{"formula": "WMo3", "sg": "Fm-3m", "xc": "DFT-r2SCAN", "root-mean-square band velocity at EF [10⁵ m/s]": 8.06}